formula & symmetry & system & method & remark & result \\
\hline
glassy Zn₂SiO₄ & - & reaction Zn-O + H2 → Zn-H + H-O of one molecule with one Zn-O bond, at one 3.4 Å bond picked for a low transition state, with the attacked Zn bonded to 3 O, and the leaving O to 1 Si and 1 Zn at angles of 107° and 120° to the bond, at the transition state & r²SCAN+rVV10 & a learned potential made the glass; other bonds change too; reducing the cations instead may be far more favourable; the attacked bond doesn't fully break & imaginary normal-mode frequency with the remainder of the glass matrix immobilized 273 1/cm; Zn(attacked)–O(leaving) distance 3.46 Å; Zn–H distance (attacked atom to the molecule's attacking atom) 1.71 Å; H–H separation between the attacking and transferring atoms of the molecule 0.88 Å; leaving O–transferred H separation 1.42 Å \\
aminated monoclinic HfO2(001), with 3.8 bridging NH2 and 3.8 bridging OH per nm² & - & C atom (bonded to 3 F and C; one of 2 alike) of intact adsorbed hexafluoroacetylacetone (enol), coverage 0.95 per nm² & r²SCAN ΔSCF on r²SCAN+rVV10 geometries & its lab check passed, but had no case like this; the surface is metastable, as it has a lower form; at best metastable, as a reacted form is lower; a bond of the surface opens & C 1s core ionization energy (relative to the vacuum level of the surface with no adsorbate, calibrated using one experimental peak) 296.38 eV \\
aqueous cleavage of the Si-H bond of Si(OH)₃-H by OH⁻ with N(CH₃)₄⁺ & - & associative mechanism, 3 additional explicit waters, preformed etchant complex at 1 mol/L & LC-ωPBE-D3(BJ)/SMD//B3LYP-D4 & this method missed its lab check; the change with temperature is unreliable; B3LYP-D4 and ωB97M-V disagree, so the saddle may be misplaced & log10 of the reaction rate per bond in 1/s from the Eyring equation at 80 °C with the preassociated etchant complex at 1 M 4.6 \\
Mn substituting for Co at the coincidence interface of B20 CoSi(001) with Ti-terminated TiN(111) & - & one solute atom per 1.15 nm², matched at 6:15 surface cells, rotated by 0°, TiN strained by 1.5% and -2.4% & r2SCAN & this method missed its lab check; an idealized interface, with no sites tried inside the TiN; r2SCAN probably overstates its magnetism; the host has moments that may be an artifact; the interface was relaxed in a higher electronic state; the conductor would break within itself first & Rice-Wang change in work of separation per solute atom, solute on the CoSi fracture surface (negative if embrittling) 0.40 eV; change in work of separation per unit area, solute on the CoSi fracture surface 0.06 J/m2 \\
protolytic elimination of HI from Ta(OH)₂I₃ + H₂O to form Ta(OH)₃I₂ in the gas phase & - & - & r²SCAN-D4//ωB97X-D3(BJ) & the same calculation in ωB97M-V missed its lab check on activation energies & H(TS) − ΣH(isolated starting reactants) at 298 K for step 1 of 2 on the singlet path -17.8 kJ/mol \\
reaction Cu(hfac)(cod)* → Cu(CF3C(O)CC(CF3)O)(cod)* + H* on Al-terminated θ-CuAl2(001) precovered with 1.6 hfac per nm² & - & 1.83 nm² cell, cod: 1,5-cyclooctadiene, hfac: hexafluoroacetylacetonate & rev-vdW-DF2 & this method missed its lab check on clean surfaces' barriers; the surface itself rearranges; the layer rearranges into a higher form than its reference, and a lower one may exist; an adsorbed state may be short-lived; it may split as it lands & activation energy from the adsorbed reactant 2.19 eV \\
ordered GeSe₀.₇₅S₀.₂₅ & P-1, #2 & Y_Ge, ordered alloy, Wyckoff position 2i with 1 S and 2 Se neighbors at an average distance of 2.53 Å & HSE06 & a further charge may be stable; this method missed its lab check & highest stable charge state 1 e; lower end of the stable charge-state range 0.00 e \\
antipolar Pbca phase of ZrO₂ with uncompensated oxygen vacancies at 1.56% of the oxygen sites & - & in its most stable orientation for a coherent match to the (001) plane of the polar polymorph under +2% biaxial strain, Zr₃₂O₆₃ supercell & PBEsol & not checked against measurements & smallest pseudocubic lattice constant 4.936 Å; intermediate-length cell edge in the pseudocubic setting 5.152 Å; longest edge of the pseudocubic cell 5.360 Å \\
Ni(dmap)2 adsorbed on Ni/Si-terminated NiSi(111) precovered with 3.9 I per nm² & - & 1.54 nm² cell, dmap: 1-dimethylamino-2-propoxide & optB88-vdW//rev-vdW-DF2 & the same calculation in rev-vdW-DF2 missed its lab check on clean surfaces; an adsorbed state may be short-lived & E_ads − E_ads(clean surface), positive if weaker 0.77 eV \\
OH-terminated α-cristobalite SiO₂(101) with 4.9 single Si-OH groups per nm² & - & band of the Si-O stretch of O bonded to Si and Zr (one mode per cell) at the reacting site before the step Zr-O-H* + HfCl4 → Zr-O-HfCl3* + HCl (earlier: ZrCl4 binds at O-H and loses Cl as HCl, then H2O replaces the grafted group's Cl with OH, releasing HCl (three times)), 1.6 nm² supercell & r²SCAN+rVV10 & - & average interatomic distance in the bonds that stretch 1.609 Å; Cartesian interatomic force constant along the bond 26.2 eV/Å²; relative contribution of the named vibration to the band 43 % \\
Si(110) with adsorbed H covering the rest of the surface & - & band of the antisymmetric Ga-Cl stretch of Cl bonded to Ga (one mode per cell) at the reacting site after the step GaCl3(g) → GaCl2* + Cl* (at two bonded surface atoms (bare Si and bare Si)), 1.3 nm² supercell & rev-vdW-DF2 & the product may have lower forms & harmonic vibrational wavenumber ν̃ 389 1/cm \\
a-InGaO (In:Ga = 1:2) & - & O atom (bonded to 2 In and 1 Ga at 1.80 to 2.20 Å), pristine structure from quench run 7 & r²SCAN with semicore states & such values missed their lab check; a learned potential made the glass & nuclear quadrupole coupling constant C_Q of ¹⁷O 5.40 MHz \\
Ru(10-10) + 1.1 N/nm² (adsorbed on the bare surface) & - & removal of one surface atom as Ru(g), surface unit cell of 0.92 nm² & rev-vdW-DF2//r²SCAN+rVV10 & not checked against measurements; an upper bound; its electronic state is in doubt; r2SCAN+rVV10's magnetism here may be an artefact & removal energy at the easiest site found, with any ligands taken from the surface 8.52 eV \\
a Si vacancy near the interface of Si3N4 on Si(111) & - & 4.6 Å into the Si from interface 1, at a site bonded to 4 Si & r2SCAN & one site in one model; a nearby site is lower; a lower state of another sort isn't counted; the same calculation in HSE06 missed its lab check & 0/-1 trap level above the silicon valence band edge 0.58 eV \\
3C-SiC & - & Ni_Si, 3C polytype, charge 0, spin 1, about Cs symmetry, nucleus: C with 4 Si at 1.88 to 1.89 Å, 4.76 Å from the atom with the most spin, mean of 4 alike & r²SCAN on HSE06 geometries & in a test radical the isotropic part was over 25% off the all-electron value & carbon-13 contact hyperfine coupling 6.82 MHz; axial component b of the carbon-13 hyperfine tensor (A∥ = a + 2b) 1.40 MHz \\
monoclinic ZrO2 & P21/c & As on O's site, threefold O site, charge +5, As relaxed off the site, like an interstitial beside a vacancy, no free-carrier scattering, 1e20 defects/cm³ & r²SCAN + T-matrix and Boltzmann transport & this method missed its lab check on dopants that give free carriers; the defect's scattering is probably a little low; the host's anharmonic force constants fit less well than usual & average rate of phonon scattering by defects at 1.5 THz from bond-stiffness changes alone 18 ns⁻¹; average rate of phonon scattering by defects at 2 THz from bond-stiffness changes alone 110 ns⁻¹; average rate of phonon scattering by defects at 3 THz from bond-stiffness changes alone 210 ns⁻¹; average rate of phonon scattering by defects at 4 THz from bond-stiffness changes alone 240 ns⁻¹; average rate of phonon scattering by defects at 6 THz from bond-stiffness changes alone 290 ns⁻¹; average rate of phonon scattering by defects at 8 THz from bond-stiffness changes alone 300 ns⁻¹ \\
bilayer of HfSSe (S-Hf-Se from the bottom) sliding from AbC AcB to AbC BaC stacking & - & atomic planes listed from the bottom, A/B/C for anions and a/b/c for cations & optB86b-vdW & not checked against measurements; sensitive to the choice of valence shells & binding energy between the layers in the AbC BaC stacking 20.95 meV/Å^2; interlayer sliding barrier, starting from the AbC BaC stacking 14.18 meV per unit cell; areal energy barrier to sliding, leaving the AbC BaC stacking configuration 1.216 meV/Å^2; interlayer sliding barrier, starting from the AbC AcB stacking 10.24 meV per unit cell; ideal interlayer shear strength for sliding from AbC BaC stacking 271 MPa \\
α-Al₂O₃ & - & vanadium substitutional on aluminum, charge -1, spin 3/2, about C3 symmetry, nucleus: Al with 6 O at 1.81 to 1.98 Å, 3.52 Å from the atom with the most spin, mean of 3 alike & r²SCAN on HSE06 geometries & - & ²⁷Al quadrupolar coupling constant -3.62 MHz; local spin population from Voronoi analysis 0.003 electrons \\
RhAl (CsCl prototype), Σ3 (111)[1-10] symmetric tilt grain boundary, Cr on Rh site & - & 0.61 nm² per solute atom & r2SCAN & not checked against measurements & segregation energy at the most stable site, relative to a substitutional site in bulk RhAl (negative = favorable segregation) -0.46 eV \\
F-covered bixbyite In₂O₃(111) with 3.4 F atoms per nm² & - & reaction In* + 3 F* + NMe3(g) → In vacancy + InF3(NMe3)(g) at a top In atom (originally bonded to 3 O and 3 F), surface unit cell of 1.78 nm² & r²SCAN+rVV10 & not checked against measurements & total reaction energy per atom removed 4.84 eV \\
titanium nitride (TiN) & Fm-3m, #225 & atomic carbon adsorbed on the (100) surface, stepped (501) surface without reconstruction, 10.5 Å terraces, step edges parallel to [010], one C for every 8.4 Å of step, at the terrace center and 1-fold coordinated by terrace N & r²SCAN+rVV10 on rescaled PBEsol geometries & not checked against measurements; a single point with large forces left, so relaxing it would change the energy; the surface rearranges with the guest at the step, so a lower structure may exist & relative energy ΔE with respect to the most favorable terrace site 0.01 eV \\
amorphous In-Ga-Zn oxide (In:Ga:Zn = 1:4:1) & - & O atom (neighbours Ga at 1.85 Å (which has 4 O), Ga at 1.98 Å (5 O), In at 2.20 Å (6 O), Zn at 2.24 Å (5 O)), defect-free, quenched sample 3 & r2SCAN & not checked against measurements; a learned potential made the glass & initial-state O 1s binding energy relative to the average for oxygen in the defect-free film 0.56 eV \\
beta-Ga2O3 & C2/m & Fe on Ga's site next to S on O's site, charge 0, spin 5/2, on the O site with 3 Ga at a mean 1.91 Å and the Ga site with 6 O at a mean 2.00 Å, about C1 symmetry, nucleus: O with 2 Ga at 1.83 to 1.93 Å and 1 Fe at 1.97 Å, 1.97 Å from the atom with the most spin & r²SCAN on HSE06 geometries & - & ¹⁷O nuclear quadrupole coupling e²Qq/h 4.15 MHz; local spin population from Voronoi analysis 0.153 electrons \\
sublimation 1/2 Ga2(C7H16NO2)2(Me)4(s) → GaC9H22NO2(g) (C7H16NO2 has SMILES COCCNCC(C)(C)[O-]) & - & P-1 molecular solid, 2 f.u. in each primitive cell, hypothetical packing borrowed from the analogous aluminum compound & PBE0-D4//rev-vdW-DF2 & the same calculation in rev-vdW-DF2 missed its lab check on differences between like compounds & static sublimation energy without vibrational contributions 112.0 kJ/mol; estimated sublimation enthalpy ΔH_sub at 298 K (static ΔE_sub − 2RT) 107.0 kJ/mol \\
Pt₂Al₃ intermetallic & P-3m1, #164 & freestanding (10-10) thin film (t = 1.17 nm), 10 atomic layers thick, Al-terminated top and bottom, current in the [1-210] direction at 300 K, site-projected within atomic spheres & r2SCAN & - & fraction of the ballistic conductance carried by layer 1 from the top (Al) 3.0 %; layer-resolved ballistic conductance fraction (layer 2 from the top, mixed Al–Pt plane) 12.3 %; layer-resolved ballistic conductance fraction (layer 3 from the top, mixed Al–Pt plane) 14.1 %; fraction of the ballistic conductance carried by layer 4 from the top (Al) 1.7 %; layer-resolved ballistic conductance fraction (layer 5 from the top, mixed Al–Pt plane) 18.9 % \\
BP & F-43m, #216 & P-site Ge at the 30° B-core Shockley partial, Burgers vector 1/6⟨112⟩, line along ⟨110⟩, glide plane (111), core structure: glide set, with its core atoms paired along the line, one defect per 12.8 Å of line & r2SCAN & - & nearest-neighbor distance of Ge in bulk, q = -1 2.04 Å; q_Löwdin(Ge), bulk, defect charge -1 0.44 e \\
slab of Si₀.₅Ge₀.₅(100)-(2×1) with each dimer atom capped by a single H and HCl subsequently added at an areal density of 2.4 nm⁻² & - & recoil ejection of Cl from the surface, kick along the outward normal to the Cl atom, which has 1 Cl-Si bond to the surface and is outermost, 1.22 nm² cell at 0 K, one trajectory after a recoil of 4.203 eV, the departing fragment being the kicked atoms with any ligands that hung on them, less any that have broken away & r²SCAN molecular dynamics & - & maximum backward pull on the departing fragment 2.57 eV/Å; rise of the departing fragment at the greatest force 1.62 Å \\
Ru at the Σ17(410)[001] STGB in fcc Cu & - & replacing Cu at the most compressed boundary site, coverage of one solute atom per 0.79 nm² & r2SCAN & this method missed its lab check & dopant or impurity segregation energy, bulk Cu substitutional site as zero (negative if trapped) 0.56 eV \\
a-GaZnO (Ga:Zn = 1:2) & - & O atom (bonded to 4 Zn; 3.63 Å from the defect) at interstitial H (charge -1; as a hydroxyl; nearest metals Zn at 2.2 Å, Zn at 2.4 Å, Zn at 2.4 Å, Zn at 2.4 Å and Zn at 2.7 Å) & LAK on r²SCAN geometries & such values missed their lab check; a learned potential made the glass; metals trap two of the electrons, and in HSE06 such forms are almost never as stable as charge +1; includes a lasting rearrangement of the glass & nuclear quadrupole coupling constant C_Q of ¹⁷O -2.04 MHz \\
amorphous mixed oxide of indium, gallium and zinc in the atomic proportions 1:3:2 & - & Ga atom (bonded to 4 O; 3.49 Å from the defect) at an O vacancy holding one H (charge -1; as H on metal; the missing O was bonded to 2 Ga and 1 Zn; nearest metals Ga at 1.5 Å, Ga at 1.7 Å, Zn at 2.3 Å, Ga at 3.2 Å and Ga at 3.3 Å) & HSE06 on r²SCAN geometries & such values missed their lab check; a learned potential made the glass; metals trap two of the electrons, and in HSE06 such forms are almost never as stable as charge +1 & ⁷¹Ga C_Q -16.8 MHz \\
PbZrO3 & Pbam & Re on Pb's site, on the 4h site with 8 O neighbours at a mean 2.73 Å & HSE06 & - & zero-phonon energy for electron capture at a centre of charge +4 2.04 eV; reorganisation energy λ for electron capture by a centre of charge +4 1.23 eV; luminescence band maximum for radiative capture of an electron by the defect with charge +4 0.81 eV; PL FWHM (300 K, electron capture, initial charge +4) 0.76 eV \\
amorphous In-Zn oxide (In:Zn = 1:5) & - & O atom (neighbours Zn at 1.89 Å (which has 3 O), Zn at 1.98 Å (4 O), Zn at 2.13 Å (4 O), Zn at 2.15 Å (4 O); 1.61 Å from the defect) at an O vacancy (charge +2; the missing O was bonded to 4 Zn; nearest metals Zn at 1.9 Å, Zn at 1.9 Å, Zn at 2.1 Å, Zn at 2.3 Å and Zn at 3.4 Å) & HSE06 on r²SCAN geometries & such values missed their lab check; a learned potential made the glass; includes a lasting rearrangement of the glass & nuclear quadrupole coupling constant C_Q of ¹⁷O -2.77 MHz; electric field gradient asymmetry parameter 0.20 \\